Calculated properties

r2SCAN+U predicts that praseodymium orthoferrite (PrFeO3) has a largest altermagnetic band splitting of 0.06 eV, an average altermagnetic spin splitting of 0.010 eV and an altermagnetic (AM) stabilisation energy ΔE = min(E_non-AM) − min(EAM) of 32.7 meV per magnetic atom.